Within PBEsol, a (0 1 0)-oriented SrSiN₂ surface in #14 (slab thickness = 7.3 Å) is found to have a surface energy of 1.6 J/m².
ordered GeSe₀.₇₅S₀.₂₅ in #6 was studied in rev-vdW-DF2, where its volume equals 23 Å³ per atom.
C substituting for N (site 3 of 5) in GaAl2B2N5 in R3m (6.67% C) was studied in vdW-DF-cx (remark: doubtful), where its net spin moment of the cell equals 0.999 μB.
tetragonal CaTiO₃ in #140 was studied in rSCAN (remark: doubtful: it includes the strain energy of another functional's geometry), where its energy of formation equals -3.5 eV per atom. When CaTiO3 (Pnma) is measured, the formation enthalpy is -1660.6 kJ/mol (298 K).